r²SCAN+U+rVV10 run on Rb2NiSnBr6 (space group Fm-3m) finished: formation energy relative to the convex hull = 49 meV/atom, crystallographic density Dx = 4.31 g cm⁻³, heat of formation with spin-orbit effects included = -1.222 eV/atom
r2SCAN run on NiPd3Sn6 (space group P21/c), 119Sn Mössbauer spectrum finished: mean IS (vs. CaSnO3 or SnO2) = 2.18 mm/s
r²SCAN+U run on CaCu3V4O12 (space group R-3) finished: EFG tensor eigenvalue Vzz for Ca = -0.38 ×10²¹ V/m², Ca quadrupolar asymmetry parameter ηQ = 0.42, size of the Ca NMR quadrupolar coupling CQ = 0.374 MHz, position of the highest-frequency peak in the calcium NQR spectrum = 0.079 MHz, EFG tensor eigenvalue Vzz for Cu = -7.39 ×10²¹ V/m², Cu quadrupolar asymmetry parameter ηQ = 0.10
r2SCAN run on La2AgF8 (space group C2/m) finished: electron density-of-states effective mass = 14 m₀, 300 K effective density of conduction-band states NC = 1.4e+21 cm^-3, CB1–CB2 separation within the CBM spin channel = 4.14 eV, valence-band hole effective mass = 13 m₀, effective hole mass for density of states calculations = 12 m₀, effective DOS Nv (T = 300 K) = 1e+21 cm^-3
r²SCAN+rVV10 run on TlZnSbSe3 (space group P21/m) finished: EFG tensor eigenvalue Vzz for Tl = 5.52 ×10²¹ V/m², Tl quadrupolar asymmetry parameter ηQ = 0.59, EFG tensor eigenvalue Vzz for Zn = 0.71 ×10²¹ V/m², Zn quadrupolar asymmetry parameter ηQ = 0.05, size of the Zn NMR quadrupolar coupling CQ = 2.09 MHz, position of the highest-frequency peak in the zinc NQR spectrum = 0.628 MHz
r²SCAN+rVV10 run on Sr4PdBi2Sb2 (space group C2/m) finished: Pd 4d electron count per atom (filled states) = 9.6, centroid of the occupied Pd 4d PDOS (EF = 0) = -3.00 eV, Bi 6s electron count per atom (filled states) = 1.9, centroid of the occupied Bi 6s PDOS (EF = 0) = -10.93 eV, Bi 6p electron count per atom (filled states) = 3.9, centroid of the occupied Bi 6p PDOS (EF = 0) = -2.41 eV
r2SCAN run on Ba3ZnSb2O9 (space group P6_3/mmc) finished: hydrostatic pressure coefficient of the energy gap = 73.2 meV/GPa, computed band gap volume deformation potential = -8.44 eV, computed direct band gap deformation potential ∂Eg,dir/∂ln V = -8.44 eV, bulk modulus of elasticity = 115 GPa
r2SCAN run on Y3Rh2Pt (space group P4/mmm) finished: imaginary part of the interband dielectric function at 3 eV = 8.1, imaginary part of the interband dielectric function at 5 eV = 9.2
r2SCAN run on hilgardite-type Ca2B5O9Br finished: K0 = 74 GPa
r²SCAN+rVV10 run on C7H4Ag3O5P (space group P2_1/c) finished: Ag 4d electron count per atom (filled states) = 9.9, band center ε_4d − E_VBM of occupied Ag states = -2.05 eV, H 1s electron count per atom (filled states) = 0.7, band center ε_1s − E_VBM of occupied H states = -5.89 eV, C 2p electron count per atom (filled states) = 2.7, band center ε_2p − E_VBM of occupied C states = -4.95 eV
r²SCAN+rVV10 run on AgHfCl6 (space group C2/m) finished: magnetic moment per atom = 0.00 μB/atom
r2SCAN run on La2YRh2 (space group P4/mbm) finished: EFG tensor eigenvalue Vzz for La = -7.42 ×10²¹ V/m², La quadrupolar asymmetry parameter ηQ = 0.20, size of the La NMR quadrupolar coupling CQ = 37.0 MHz, position of the highest-frequency peak in the lanthanum NQR spectrum = 7.89 MHz, EFG tensor eigenvalue Vzz for Y = 4.81 ×10²¹ V/m², Y quadrupolar asymmetry parameter ηQ = 0.00